Computed values

## L12 TiPt3
r2SCAN+SOC results
density of states N(E) averaged over approximately EF ± 0.4 eV: 0.664 states/eV per atom